Calculated properties

AgCl (space group F-43m) by HSE06@PBE → calculated bandgap 2.73 eV; vs lab value: AgCl (phase not stated): band gap 3.2 eV (50 K)
rock salt scandium nitride (space group Fm-3m) by hybrid DFT (HSE06) → calculated lowest direct bandgap 2.035 eV; vs lab value: smallest direct gap 2.1 eV (rock-salt)
NiWMo2 (space group Cmm2), +1.6% strain applied along the [100] axis by DFT (r2SCAN) → density of states within about 0.2 eV of the Fermi energy 0.745 states/eV per atom, average Fermi velocity 4.732 10⁵ m/s
WMoSTe3 (space group P3m1) by HSEsol (remark: doubtful: the step to a band edge, which was taken from another method's bands, may not hold here) → calculated bandgap 0.48 eV
antifluorite magnesium stannide by DFT-LDA (remark: doubtful) → density of states within about 0.2 eV of the Fermi energy 0.073 states/eV per atom
W3MoO12 (space group I4mm), at p = 12 GPa by DFT (PBEsol) (remark: doubtful) → orientationally averaged effective hole mass (harmonic average) 1.603 m0
W2Mo2SeS7 (space group Cm) by PBE+D3(BJ) (remark: doubtful) → electron effective mass m* 0.54 m0
KCu2NbSe4 (space group Ama2), at p = 2 GPa by SCAN (remark: doubtful) → orientationally averaged effective hole mass (harmonic average) 0.981 m0
Ir7GeSi (space group P3m1) by MACE-MPA-0 (machine-learned potential) → c44 59.42 GPa
SnGe2Si3N8 (space group C2) by SevenNet-l3i5 (machine-learned potential) → G_VRH 95.27 GPa, polycrystalline Young's modulus (Hill) 247.3 GPa, Poisson's ratio (Voigt–Reuss–Hill average) 0.298, empirical Vickers hardness estimate 14.38 GPa, vL (polycrystal) 8.287 km s⁻¹, aggregate shear-wave velocity VS 4.445 km s⁻¹
In4P2AsSb (space group R3m) by DFT (PBE) → atomic volume 29.6 Å3/atom
As2CoAlO6 (space group Pmm2) by rev-vdW-DF2 → mass per unit volume 4.768 g cm⁻³, average nearest-neighbor distance ⟨dNN⟩ 1.865 angstrom, unit cell dimension a 3.509 angstrom, cell length b 7.002 angstrom, length of lattice vector c 4.701 angstrom, average distance from the As site to its 4 nearest neighbors 2.076 angstrom
Ga2CO (space group R-3m) by MACE-MPA-0 (machine-learned potential) → frequency of the lowest Γ-point optical mode (negative values denote imaginary frequencies) -227.9 cm^-1
Sr2PbHfO6 (space group P4/mmm), at p = 8 GPa by DFT (r2SCAN) → calculated lowest direct bandgap 2.235 eV
A-type yttrium oxide, sheared by +1.5% between the [11-20] and [0001] axes by DFT (PBEsol) → static εr 19.3; vs lab value: unstrained Y2O3 (cubic, Ia-3): static permittivity 15
wurtzite aluminum antimonide, (0001) plane strained biaxially by +1.5%, remaining dimensions unchanged by PBE+D3(BJ) → ΔE vs. the undeformed cell 5.275 meV/atom, mean biaxial stress (tension positive) 1.863 GPa